Computed values

m-HfO2, fluorine–magnesium defect pair (F_O–Mg_Hf), ground-state structure at each charge state q by DFT-r2SCAN (remark: not checked against measurements) → minimum eigenvalue of the elastic dipole tensor P(q = -1), electron chemical potential at the VBM (positive for a defect that expands the host) -3.9 eV, intermediate principal component of the defect elastic dipole in charge state -1, Fermi energy at the valence-band maximum, positive for a defect that expands the host 0.4 eV, highest principal component of the elastic dipole tensor, P_max (charge state -1, Fermi level at the valence band maximum, positive for expansion of the host) 3.7 eV
3C-SiC [F-43m], boron–vacancy defect pair (B_Si–V_C), ground-state structure at each charge state q by DFT-HSE06 (remark: not checked against measurements) → minimum eigenvalue of the elastic dipole tensor P(q = +1), electron chemical potential at the VBM (positive for a defect that expands the host) -15.8 eV, intermediate principal component of the defect elastic dipole in charge state +1, Fermi energy at the valence-band maximum, positive for a defect that expands the host -15.8 eV, highest principal component of the elastic dipole tensor, P_max (charge state +1, Fermi level at the valence band maximum, positive for expansion of the host) 1.6 eV